Calculations on Cl_{O} (next to 2 Ta and 1 W) in tetragonal O4 Ta1 W1 (P-421m, no. 113) (1 out of 16) with DFT (LDA) (remark: doubtful: it includes the strain energy of another functional's geometry) yield a substitution energy of 3.58 eV.
With SevenNet-l3i5 (machine-learned potential), we obtain for Sn_{Ga} in tetragonal Ga1 H4 Th2 (I4/mcm, no. 140) (1 out of 6) a substitution energy of -0.15 eV.
With WC, we obtain for B substituting for N in Zr2AlN (P63/mmc) (1 in 8) (remark: doubtful: it includes the strain energy of another functional's geometry) a substitution energy of 3.05 eV.
With PET-OMat-S (machine-learned potential), we obtain for Hf_{Ta} (site 2 of 2) in monoclinic C3 Nb4 Ta2 (Cm, no. 8) (1 out of 6) a substitution energy of 0.00 eV.